scalar-relativistic ωB97M-V predicts that an isolated system of one neutral phosphorus atom and one neutral mercury atom (pair energy minus the sum of the isolated-atom energies, lowest state found) (remark: not checked against measurements) has an interaction energy (1.2 Å apart) of 56.37 eV, an interaction energy (1.3 Å apart) of 36.71 eV, an interaction energy (1.4 Å apart) of 23.94 eV, an interaction energy (1.5 Å apart) of 15.52 eV, an interaction energy (1.6 Å apart) of 9.942 eV and an interaction energy (1.8 Å apart) of 3.876 eV.
scalar-relativistic r²SCAN gives an isolated system of one neutral copper atom and one neutral selenium atom (pair energy minus the sum of the isolated-atom energies, lowest state found) (remark: not checked against measurements) an interaction energy (0.25 Å apart) of 10061.2 eV, an interaction energy (0.3 Å apart) of 6642.9 eV, an interaction energy (0.35 Å apart) of 4391.3 eV, an interaction energy (0.4 Å apart) of 2998.7 eV, an interaction energy (0.45 Å apart) of 2133.3 eV and an interaction energy (0.5 Å apart) of 1560.9 eV.
scalar-relativistic r²SCAN predicts that an isolated system of one neutral silicon atom and one neutral tungsten atom (pair energy minus the sum of the isolated-atom energies, lowest state found) (remark: not checked against measurements) has an interaction energy (0.25 Å apart) of 9688.9 eV, an interaction energy (0.3 Å apart) of 6156.9 eV, an interaction energy (0.35 Å apart) of 4118.2 eV, an interaction energy (0.4 Å apart) of 2863.9 eV, an interaction energy (0.45 Å apart) of 2040.1 eV and an interaction energy (0.5 Å apart) of 1471.2 eV.
scalar-relativistic CCSD(T) gives an isolated system of one neutral neon atom and one neutral rhodium atom (pair energy minus the sum of the isolated-atom energies, lowest state found) (remark: not checked against measurements) an interaction energy (2.6 Å apart) of 0.141 eV and an interaction energy (2.8 Å apart) of 0.076 eV.
scalar-relativistic PBE0 predicts that an isolated system of one neutral titanium atom and one neutral hafnium atom (pair energy minus the sum of the isolated-atom energies, lowest state found) (remark: not checked against measurements; lacks spin-orbit coupling, which matters here) has an interaction energy (1.6 Å apart) of 4.982 eV, an interaction energy (1.8 Å apart) of 0.238 eV and an interaction energy (2 Å apart) of -1.148 eV.
scalar-relativistic LDA predicts that an isolated system of one neutral aluminum atom and one neutral cobalt atom (pair energy minus the sum of the isolated-atom energies, lowest state found) (remark: not checked against measurements) has an interaction energy (0.45 Å apart) of 943.6 eV, an interaction energy (0.5 Å apart) of 693.4 eV, an interaction energy (0.6 Å apart) of 398.6 eV, an interaction energy (0.7 Å apart) of 241.5 eV, an interaction energy (0.8 Å apart) of 144.2 eV and an interaction energy (0.9 Å apart) of 84.79 eV.
scalar-relativistic MP2 predicts that an isolated system of one neutral chromium atom and one neutral hafnium atom (pair energy minus the sum of the isolated-atom energies, lowest state found) (remark: not checked against measurements; lacks spin-orbit coupling, which matters here; far from CCSD(T), as second order isn't enough) has an interaction energy (1.2 Å apart) of 34.75 eV, an interaction energy (1.3 Å apart) of 16.64 eV and an interaction energy (1.4 Å apart) of 5.576 eV.
scalar-relativistic Hartree-Fock gives an isolated system of one neutral rhodium atom and one neutral xenon atom (pair energy minus the sum of the isolated-atom energies, lowest state found) (remark: not checked against measurements) an interaction energy (1.4 Å apart) of 52.76 eV, an interaction energy (1.5 Å apart) of 35.45 eV, an interaction energy (1.6 Å apart) of 24.11 eV, an interaction energy (1.8 Å apart) of 11.10 eV, an interaction energy (2 Å apart) of 5.364 eV and an interaction energy (2.2 Å apart) of 2.941 eV.
scalar-relativistic r²SCAN gives an isolated system of one neutral beryllium atom and one neutral thallium atom (pair energy minus the sum of the isolated-atom energies, lowest state found) (remark: not checked against measurements; lacks spin-orbit coupling, which matters here) an interaction energy (0.7 Å apart) of 197.3 eV, an interaction energy (0.8 Å apart) of 121.6 eV, an interaction energy (0.9 Å apart) of 76.51 eV, an interaction energy (1 Å apart) of 49.33 eV, an interaction energy (1.1 Å apart) of 32.46 eV and an interaction energy (1.2 Å apart) of 21.63 eV.
scalar-relativistic r²SCAN predicts that an isolated system of one neutral titanium atom and one neutral antimony atom (pair energy minus the sum of the isolated-atom energies, lowest state found) (remark: not checked against measurements; r2SCAN's free Ti atom has a configuration that isn't the lowest in CCSD(T)) has an interaction energy (1.6 Å apart) of 13.76 eV, an interaction energy (1.8 Å apart) of 4.846 eV, an interaction energy (2 Å apart) of 0.608 eV, an interaction energy (2.2 Å apart) of -1.279 eV and an interaction energy (2.4 Å apart) of -1.939 eV.
scalar-relativistic r²SCAN gives an isolated system of one neutral antimony atom and one neutral iodine atom (pair energy minus the sum of the isolated-atom energies, lowest state found) (remark: not checked against measurements) an interaction energy (1.4 Å apart) of 63.81 eV, an interaction energy (1.5 Å apart) of 43.71 eV, an interaction energy (1.6 Å apart) of 29.62 eV, an interaction energy (1.8 Å apart) of 12.51 eV, an interaction energy (2 Å apart) of 3.970 eV and an interaction energy (2.2 Å apart) of -0.096 eV.
scalar-relativistic ωB97M-V gives an isolated pair of neutral Ta and Os atoms (lowest electronic state found, relative to the separate atoms) (remark: not checked against measurements; lacks spin-orbit coupling, which matters here) an interaction energy (1.8 Å apart) of -1.809 eV and an interaction energy (2 Å apart) of -3.562 eV.